Calculations on orthorhombic CuAsTeSe [Pnma, orthorhombic] with HSE06+D3 yield a magnetic moment of 0.00 μB per atom.
With r²SCAN+U, we obtain for tetragonal Ca4CrV3O12 [I4_1/a, tetragonal] a magnetic moment of 0.25 μB per atom.